DFT results

Calculations on NaAlAsH (P63mc) with DD-PBE0 yield a theoretical direct band gap of 3.559 eV.
With r²SCAN, we obtain for Mo2PtAu (Cmmm) (on the lattice of Nb2PtAu) a theoretical electronic band gap of 0.00 eV.
Calculations on LaYGaSn (Amm2, #38) with SCAN yield a formation enthalpy of -0.83 eV/atom.
Calculations on Mg2Cd3Se5 (R-3m) with r²SCAN yield a lowest zone-center optical phonon frequency (negative if imaginary) of 41.18 1/cm.
Calculations on TaPt2 (Cmcm, #63) (uniaxial strain ∥ [100]: +1.5%) with PBEsol (remark: without LO-TO splitting) yield a maximum zone-center phonon frequency (no LO-TO splitting) of 172 1/cm.
Calculations on Sb2SO6 (C2/c) with r²SCAN yield a static relative permittivity of 11.6.
With HSE06, we obtain for CsLaTe2 (R3m, #160) (+2.4% [11-20] uniaxial strain, lateral dimensions fixed) an average nearest-neighbour interatomic distance of 3.407 Å, a distance from cesium to the closest atom in its first coordination shell of 3.852 Å and a longest Cs bond length in the first coordination shell of 3.966 Å.
With Stillinger-Weber (force field), we obtain for Cd3Zn4Se7 (R3m) (-1% biaxial strain in the (0001) plane) a cell volume per atom of 24.4 Å³/atom.